{"compound": "Hf4Co7Ge6", "space_group": "Im-3m, no. 229", "system": "[110], [001] shear strain component = +3%", "method": "DFT-PBEsol", "average nearest-neighbor distance ⟨d_NN⟩ [Å]": 2.458, "d_min(Ge–first shell) [Å]": 2.372, "maximum first-shell Ge–neighbour separation r_max [Å]": 2.457}
{"compound": "In5GaBi6", "space_group": "P-4m2, no. 115", "method": "DFT-PBE", "remark": "doubtful: it includes the strain energy of another functional's geometry", "E_form [eV atom⁻¹]": 0.02}
{"compound": "InMnO2", "space_group": "Pna21, no. 33", "method": "PBE+U", "highest spin magnetic moment among all atomic sites [Bohr magnetons]": 4.570}
{"compound": "HfTiNbN3", "space_group": "Imm2, no. 44", "method": "DFT-r2SCAN", "D(E) averaged from about 0.2 eV below to about 0.2 eV above E_F [states/eV per atom]": 0.348}
{"compound": "Ru7Ni3", "space_group": "Amm2, no. 38", "system": "+1.6% (100) biaxial strain", "method": "DFT-PBE", "maximum first-shell Ni–neighbour separation r_max [Å]": 2.733, "ε_zz (z normal to the (100) plane) [%]": -0.932}
{"compound": "ZrWSi2", "space_group": "Pmmm", "system": "at 3 GPa", "method": "DFT (LDA)", "D(E) averaged from about 0.2 eV below to about 0.2 eV above E_F [states/eV per atom]": 0.545, "Fermi-surface average of v_F [10⁵ m/s]": 5.530}
{"compound": "Ba3Al2Si2", "space_group": "Immm, no. 71", "system": "-0.5% (001) biaxial strain", "method": "DFT-r2SCAN", "D(E) averaged from about 0.2 eV below to about 0.2 eV above E_F [states/eV per atom]": 0.414, "total energy per atom referenced to zero strain [meV per atom]": 0.501, "mean biaxial stress (tension positive) [GPa]": -0.409}
{"compound": "Ga3B3N4P2", "space_group": "P3m1, no. 156", "system": "under an applied pressure of 6 GPa", "method": "r2SCAN+rVV10", "D(E) averaged from about 0.4 eV below to about 0.4 eV above E_F [states/eV per atom]": 0.246}